Calculated properties

With r2SCAN, we obtain for CuMgO8S2 (P21/c) (at 600 K) a median mean free path of heat-carrying phonons of 8.8 nm, a median speed of heat-carrying phonons of 2.8 km/s and a median phonon lifetime (heat-carrying modes) of 3.0 ps.